| crystal | symmetry | theory | theoretical excess of the least direct gap over the band gap in mBJ [eV] |
|---|---|---|---|
| In<sub>3</sub>CuAs<sub>2</sub>Se<sub>2</sub> | P-4m2 | mBJ | 0.00 |